ZrP2O6F2 (P-3m1), +3% biaxial strain in the (0001) plane
functional: HSE06+D3(BJ)
computed band gap: 5.67 eV

BiInRb2 (Cmcm), in the Rb2AuBi lattice
functional: DFT-PBEsol
computed band gap: 0.00 eV

Cd2MgSe2Te (Imm2)
functional: DFT-HSE06
computed band gap: 1.98 eV

aluminum niobate (Cmmm)
functional: DFT-PBEsol
computed band gap: 1.45 eV

ordered Zn0.25Cd0.75S0.25Te0.75 (Cm)
functional: DFT-r2SCAN
computed band gap: 1.19 eV

AlGa4P6Tl (P3m1)
functional: DFT (LDA)
computed band gap: 0.76 eV

orthorhombic cesium lead bromide, ε_[100] = +1.2%, uniaxial
functional: DFT-HSE06
computed band gap: 3.74 eV

GeNiPtSi (Pmm2)
functional: DFT-HSE06
computed band gap: 0.00 eV

Rb2ZrI6 (Fm-3m)
functional: DFT-HSE06
computed band gap: 2.70 eV

ordered Mg0.375Hg0.125Zn0.5Te (P3m1)
functional: PBE0-1/3
computed band gap: 2.64 eV

K2PdO2 (Immm)
functional: DFT-HSE06
computed band gap: 3.35 eV

LiLuS2 (R-3m)
functional: WC
computed band gap: 1.89 eV

mercuric fluoride (Fm-3m)
functional: HSE06+D3(BJ)
computed band gap: 2.86 eV

Al4IrNi2Ru (Pmm2)
functional: DFT-PBEsol
computed band gap: 0.00 eV

Y6BiO12 (R-3), -2.4% uniaxial strain along [0001]
functional: DFT-r2SCAN
computed band gap: 0.00 eV

Ir2NiW (I4/mmm)
functional: HISS
computed band gap: 0.00 eV

CaTl2Te4 (Cccm)
functional: DFT-r2SCAN
computed band gap: 0.22 eV

Mo4W5 (P-3m1)
functional: r2SCAN+rVV10+SOC
computed band gap: 0.00 eV

CrRh (Pmma)
functional: HSE03
computed band gap: 0.00 eV

CsPSSe2 (Immm)
functional: B3PW91
computed band gap: 2.85 eV

MgPd6Sc (P4/mmm)
functional: SOGGA
computed band gap: 0.00 eV

ordered CdS0.5Te0.5 (Pmn21), under 2 GPa pressure
functional: DFT-HSE06
computed band gap: 1.29 eV

BiIn2 (P63/mmc)
functional: TM
computed band gap: 0.00 eV

AlBNbTi2 (P4/mmm), in the HfTi2AlB lattice
functional: MS-B86bl
computed band gap: 0.00 eV

MoV (Pm-3m)
functional: HSE12s
computed band gap: 0.00 eV

Mg2PbS2Se2Sn (Cm), ε_[001] = -2%, uniaxial
functional: DFT-HSE06
computed band gap: 1.55 eV

LaTi2Al4 (I4/mmm)
functional: DFT-HSE06
computed band gap: 0.00 eV

rhodium monophosphide (Pnma), in the CoP lattice
functional: DFT-r2SCAN
computed band gap: 0.00 eV
experiment: unstrained RhP (phase not stated): band gap = 0 eV (a metal, no gap)

CdLiN (R3m)
functional: DFT (LDA)
computed band gap: 0.00 eV

Ca2LaO6Ru (P-1)
functional: r2SCAN+SOC
remark: not the ground state
computed band gap: 0.95 eV

AgAuS2 (C2/m)
functional: DFT-r2SCAN
remark: doubtful: the gap is so narrow that the bands may be crossed or inverted
computed band gap: 0.03 eV

CdCu2SSe3Si (Cm), ε_[100] = -0.8%, uniaxial
functional: PBE0
computed band gap: 2.38 eV